Computed values

Crystal; Symmetry; Theory; Calculated energy gap [eV]
La2CCl; R-3m; DFT-r2SCAN; 0.00